First-principles data

Q: What does PBEsol on rescaled r2SCAN geometries give for F trapped at a vacancy of Hf in HfB2 [P6/mmm] (remark: not checked against measurements)?
A: The log₁₀ cv for 50% F trapping at 100 °C (cv in vacancies per host atom) is -45.5, the log₁₀ cv for 50% F trapping at 400 °C (cv in vacancies per host atom) is -25.9 and the log₁₀ cv for 50% F trapping at 800 °C (cv in vacancies per host atom) is -16.8.

Q: What does r2SCAN+rVV10 on rescaled r2SCAN geometries give for F trapped at a vacancy of B in NbB2 [P6/mmm] (remark: not checked against measurements; the real crystal is probably full of vacancies, unlike this ideal one)?
A: The log₁₀ cv for 50% F trapping at 100 °C (cv in vacancies per host atom) is -31.0, the log₁₀ cv for 50% F trapping at 400 °C (cv in vacancies per host atom) is -17.6 and the log₁₀ cv for 50% F trapping at 800 °C (cv in vacancies per host atom) is -11.4.